| Compound | Case | Method | Remark | Mean static electronic polarisability [Å³] |
|---|---|---|---|---|
| gaseous Se(NH2)(NHtBu) | name: amido(tert-butylamido)selenium | ωB97M-V without VV10//ωB97X-D3(BJ) | not checked against measurements | 14.5 |